Calculated properties

2H-MoTe2 (space group P63/mmc) doped with 1.6×10²¹ cm⁻³ oxygen occupying 6.25% of the tellurium sites, layered crystal in bulk form, neutral dopant superlattice, r2SCAN+rVV10 cell parameters of the undoped host, SOC excluded
functional: LAK on r²SCAN+rVV10 geometries
remark: not checked against measurements
separation of the K conduction valley above the conduction band edge in the pristine host: 0.172 eV
shift on doping of the K conduction valley relative to the conduction band minimum: -0.265 eV
energy separation of the K valence valley below the VBM in the pristine host: 0.025 eV
shift on doping of the K hole-valley depth below the valence band maximum: 0.321 eV